formula	space group	functional	remark	formation enthalpy [eV atom⁻¹]
tin copper oxide SnCu3O4	Pc, monoclinic	r²SCAN	doubtful: it includes the strain energy of another functional's geometry	-0.83
calcium iridium iron germanide CaIrFeGe2	I-4m2, tetragonal	PET-OMat-S (machine-learned potential)	-	-0.48
rubidium gold tin germanide Rb2Au6SnGe	R3m, rhombohedral	r2SCAN-L	doubtful: it includes the strain energy of another functional's geometry	-0.27
zirconium indium gallium carbide Zr4InGaC2	R-3m, rhombohedral	GGA-PBEsol	-	-0.78
lithium aluminum boride LiAl2B6	P6/mmm, hexagonal	r²SCAN	-	-0.16
intermetallic ScZrBi	P4/nmm, tetragonal	vdW-DF3-opt2	-	-0.53
cesium nickel hydride Cs2NiH5	P4/mmm, tetragonal	rMS-RPBEl	doubtful: it includes the strain energy of another functional's geometry	-0.05
lead cadmium telluride PbCdTe2	P3m1, trigonal	rSCAN	-	-0.39